We ran optB88-vdW on rev-vdW-DF2 geometries on an ordered monolayer of the phosphonic acid C4H11O3P (R-PO(OH)2 → RPO3H* + ½ H2, R = butyl) on pristine Pt(111) (packing density 3.75 molecules/nm², 1 per supercell) (remark: not checked against measurements; noisy by about 0.05 eV) and found that its work function of the uncoated surface is 6.00 eV.
When an ordered monolayer of the sulfonic acid C12H26O3S (R-SO3H → RSO3* + ½ H2, R = dodecyl) on pristine Al(111) (packing density 3.63 molecules/nm², 1 per supercell) is calculated with rev-vdW-DF2 (remark: not checked against measurements), the work function of the uncoated surface is 4.27 eV.
We ran rev-vdW-DF2 on an ordered monolayer of the carboxylic acid C7H6O2 (R-COOH → RCOO* + ½ H2, R = phenyl) on unpassivated θ-TaN(0001), Ta-terminated (packing density 3.36 molecules/nm², 1 per supercell) (remark: not checked against measurements) and found that its work function of the uncoated surface is 5.27 eV.
When an ordered monolayer of the thiol C4H10S (R-SH → RS* + ½ H2, R = butyl) on pristine Ti(0001) (packing density 5.39 molecules/nm², 2 per supercell) is calculated with optB88-vdW on rev-vdW-DF2 geometries (remark: not checked against measurements; r2SCAN+rVV10's magnetism here may be an artefact; noisy by about 0.05 eV), the work function of the uncoated surface is 4.58 eV.